Computed values

PBEsol (partly with r2SCAN force constants) + T-matrix and Boltzmann transport predicts that Cd on C's site in 4H-SiC (P63mc) (4H polytype, hexagonal (h) C site, neutral, 2 unpaired electrons, 1e20 defects/cm³) (remark: the same calculation in r2SCAN missed its lab check; leaves out scattering by the defect's spin or reorientation; from a small supercell, whose images affect the defect strongly) has a mean phonon-defect scattering rate (2 THz) of 15 ns⁻¹, a mean phonon-defect scattering rate (3 THz) of 340 ns⁻¹, a mean phonon-defect scattering rate (4 THz) of 39 ns⁻¹, a mean phonon-defect scattering rate (6 THz) of 140 ns⁻¹, a mean phonon-defect scattering rate (8 THz) of 180 ns⁻¹ and a mean phonon-defect scattering rate (12 THz) of 170 ns⁻¹.
r2SCAN + T-matrix and Boltzmann transport predicts that As_Ga in ZnInGaO4 (indium gallium zinc oxide) (R3m, no. 160) (ordered model, neutral, 1e20 defects/cm³) (remark: this method missed its lab check; the real, disordered material conducts heat much less well; rough, as an atom is too loosely held to be harmonic) has a mean phonon-defect scattering rate (0.5 THz) of 0.088 ns⁻¹, a mean phonon-defect scattering rate (1 THz) of 2.2 ns⁻¹ and a mean phonon-defect scattering rate (1.5 THz) of 40 ns⁻¹.